Simulation summary

AgMgZn2 (I-4m2, No. 119), (100) facet, 8.2 Å thin film | HSE06 | work function: 3.89 eV
PtRh4Ti5 (P4/mmm, No. 123), (101) facet, 11.4 Å thin film | HISS (remark: doubtful: it includes the strain energy of another functional's geometry) | surface energy: 2.15 J m⁻²
Sb5ScY4 (I4/m, No. 87), (100) facet, 19.1 Å thin film | r2SCAN | mean nearest-neighbour distance: 2.993 Å | film thickness (nucleus to nucleus): 18.85 Å | minimum distance between any two atoms: 2.831 Å
Ir2Ti2Y, (100) surface slab, ≈8-Å-thick layer with the outermost Ir substituted by Rh, indices in the ordered crystal's lattice basis | PBEsol | DOS near E_F (about ±0.2 eV): 1.188 states/eV per atom | degree of spin polarisation around E_F: 15.22 % | maximum local spin moment: 0.363 Bohr magnetons
Mg2GeO4 (Pbam), (010) surface, 13.5 Å film | HSE06 | mean nearest-neighbour distance: 1.914 Å | film thickness (nucleus to nucleus): 12.35 Å | minimum distance between any two atoms: 1.819 Å
Si2C (I41/amd), (110) surface, 5.7 Å film | BLYP (remark: doubtful: it includes the strain energy of another functional's geometry) | surface energy: 1.73 J m⁻²
Mn2S6Ta (C2/m, No. 12), 2D sheet, 1L nanosheet | LDA | work function: 5.71 eV
Hf3Ta3V2Zr (R3, No. 146) | PET-OMat-S (machine-learned potential) | V/N: 19.1 Å³ per atom
CoMn5 (Cmmm, No. 65), (100) facet, 3.5 Å thin film | HSE06 | calculated bandgap energy: 0.00 eV
V6Cr7 (R-3m), Mo substituting for V (15-fold site), 1 in 24 | r2SCAN | lattice parameter a: 4.698 Å | unit cell dimension c: 25.66 Å | average of the 15 shortest interatomic distances from the doping site: 2.815 Å | volumetric strain based on volume per atom: 0.288 %
ordered In0.5Al0.5N (P3m1, No. 156), neutral missing N atom (next to 3 Al and 1 In), 36 atoms/cell | r²SCAN+D3(BJ) (remark: doubtful) | total spin moment per cell: 0.475 Bohr magnetons | maximum local spin moment: 0.016 Bohr magnetons
Cl6LiTiTl2, (10-10) surface slab, ≈12-Å-thick layer with the outermost Cl substituted by F, indices in the ordered crystal's lattice basis | PBEsol | net spin moment: 0.10 Bohr magnetons per atom